First-principles data

GaAl3O6 (R-3), holes by r²SCAN+SOC => Seebeck coefficient S at T = 600 K and doping concentration 1e+18 cm⁻³ 837 uV/K, Seebeck coefficient S at T = 600 K and doping concentration 1e+19 cm⁻³ 638 uV/K, Seebeck coefficient S at T = 600 K and doping concentration 1e+20 cm⁻³ 440 uV/K, Seebeck coefficient S at T = 600 K and doping concentration 1e+21 cm⁻³ 243 uV/K
Zn(NH3)2Se4 (P21) by HSE06+SOC => thermopower S (undoped, best-conducting direction, 900 K) -1036 uV/K, 900 K undoped thermopower along the axis of second-highest σ -478 uV/K, Seebeck coefficient α without doping (third most conductive axis, T = 900 K) 789 uV/K
ordered Mg0.25Cd0.25Zn0.5O (I-42m, no. 121) by DFT (r2SCAN) (remark: without LO-TO splitting) => top zone-centre optical mode 554 1/cm
ordered Mg0.5Zn0.5Te (Cm, no. 8) by r²SCAN+rVV10 and r²SCAN => elastic constant C46 -1.0 GPa